Task: estimate the DFT-HSE06 result for an oxygen vacancy near the a-SiO2/β-Ga2O3(-201) interface (3.7 Å into β-Ga2O3 from interface 1, site bonded to 3 Ga) (remark: one site in one model; this method missed its lab check).
Answer: isotropic Ga-69 hyperfine coupling constant of the atom with the largest spin density, charge state +1 1280.5 MHz

Q: What does DFT-HSE06 give for O vacancy close to the GaN(0001)/Al2SiO5 interface (in a-Al2SiO5, 0.8 Å from interface 1 with the Ga face (0001) of GaN, bonded to 2 Al and 1 Ga) (remark: one site in one model; this method missed its lab check)?
A: The isotropic Ga-69 hyperfine coupling constant of the atom with the largest spin density, charge state +1 is 2941.5 MHz.